DFT results

formula & symmetry & case & functional & result \\
\hline
monoclinic TaTiYO$_{6}$ & #10 & - & r2SCANh & calculated band gap 4.66 eV \\
tetragonal TiLiO$_{2}$ & #115 & - & r2SCAN & bulk modulus B 143 GPa \\
monoclinic Au$_{2}$Pd$_{5}$O$_{8}$(011) & #14 & - & PBEsol & E$_{surf}$ 1.04 J/m² \\
rhombohedral Zr & #166 & spin-orbit: if heavy & isotropic Eliashberg theory in r2SCAN & isotropic Eliashberg T$_{c}$ (r2SCAN, SOC-corrected where applicable) 9.9 K \\